TiZr4InN4 [Cm, No. 8]; PET-OMAD-S (machine-learned potential); lowest optical-branch frequency at the BZ center (negative for an imaginary mode): 129.1 cm^-1
Ga4Zn2Au8MgLi [I4/mmm, No. 139]; r2SCAN; DOS within ~0.4 eV of E_F: 0.247 states/eV per atom